DFT results

We ran r2SCAN on a Zr<sub>Cd</sub> center in zincblende cadmium sulphide (site fraction 1/16) (remark: doubtful: the moment doesn't fit the electron count, so bands are partly filled on this k-mesh) and found that its total magnetic moment per cell is 1.356 μ_B and its largest single-site spin moment (m<sub>max</sub>) is 0.728 μ_B.
We ran SCAN+rVV10 on a Mo<sub>Ge</sub> center in rutile germania (No. 136) (site fraction 1/16) and found that its total magnetic moment per cell is 2 μ_B.